Computed values

aqueous-phase [Sb(C<sub>2</sub>O<sub>4</sub>)(OH)<sub>4</sub>]−, octahedral, singlet, ligand bound by 2 carboxyl O; ligand, in any protonation state: oxalate / ωB97M-V/SMD//B3LYP-D4 with no outer waters / Sb–O(carboxy) WBI 0.40 / minimum Sb–OH Wiberg bond order 0.62 / maximum Sb–OH Wiberg bond index 0.63